Computed values

Q: What does r2SCAN+rVV10 give for a substrate-free Hf0.5Zr0.5O2 film 6 cation layers thick, cut parallel to the (-111) plane of the monoclinic P21/c crystal (alternating Hf and Zr planes, bare slab, 2 Ga replacing Hf plus 1 O vacancy per 44 Å² in-plane cell, dopants in the topmost cation layer) (remark: not checked against measurements)?
A: The Ga solution energy with β-Ga2O3 as the Ga source and monoclinic HfO2 as the sink is 0.489 eV per Ga and the change in vacuum-level discontinuity on dopant incorporation (surface near the dopants minus remote surface) is 0.17 eV.